Computed values

Crystal; Symmetry; System; Theory; Result; lab value
monoclinic BiLuNa2Te4; P2/c; -; r²SCAN+rVV10; ΔHf -1.06 eV atom⁻¹; -
monoclinic OsSbSe; P21/c; (100) face; r²SCAN+rVV10; γ_surf 1.57 J/m2; -
triclinic Mo5AgBa4O20; P-1; -; r²SCAN+U; bulk modulus K 48 GPa; -
monoclinic BeCu2SiSe2S2; Pc; carriers: holes; hybrid DFT (HSE06); "smallest eigenvalue of the HSE06 hole effective mass tensor 0.32 m0; HSE06 hole effective mass along the heaviest direction 1.53 m0; assured DOS mass md* for holes from HSE06 0.83 m0; hole Fermi surface complexity factor (HSE06) 1.4; assured hole Fermi surface complexity factor (HSE06) 1.4; smallest HSE06-calculated vertical energy distance from the hole band to the next band near the VB edge 0.15 eV"; -
tetragonal Al2Pt6MnCa; I4/mmm; (114) face; DFT (r2SCAN); γ_surf 1.42 J/m2; -
orthorhombic Al2Ru4Si; Pnma; -; DFT (r2SCAN); mean energy for a set of vacant lattice sites 1.48 eV; -
trigonal Be8CaC3N2; P-3m1; -; DFT (r2SCAN); volume 7.6 Å^3/atom; -
orthorhombic NiLa2C; Cmcm; (110) face, NM calculation; DFT-LDA; γ_surf 0.94 J/m2; -
LaSc4GeN3; Cmcm; -; DFT (r2SCAN); "shear modulus 76 GPa; E 186 GPa"; -
orthorhombic SrZrO3 (strontium zirconate); Pnma; (001) face; DFT (r2SCAN); γ_surf 1.25 J/m2; -
tetragonal ReFeO5; P4/n; -; r²SCAN+U+rVV10; net magnetic moment μ 0.00 μB/atom; -
hexagonal RhEr2Si3; P63/mmc; -; r²SCAN+rVV10; ΔHf -1.01 eV atom⁻¹; -
orthorhombic Hg2TlKS4; I222; -; hybrid DFT (HSE06); computed minimum direct energy gap 2.64 eV; -
cubic Ga3Y12O5; Ia-3d; -; DFT (r2SCAN); "ρ 5.05 g/cc; energy above the convex hull of competing phases 106 meV/atom; atomization energy per atom 5.36 eV atom⁻¹; density of states at the Fermi energy 0.43 per eV per atom"; -
cubic Y2LiNa2B3N6; Pn-3m; -; DFT (r2SCAN); "ρ 3.44 g/cc; energy above the convex hull of competing phases 112 meV/atom; atomization energy per atom 5.40 eV atom⁻¹"; -
Sn3N4; I-43d; -; hybrid DFT (HSE06); computed E_gap 1.30 eV; Sn3N4 (γ, spinel, Fd-3m): band gap = 1.6 eV (direct, approximate)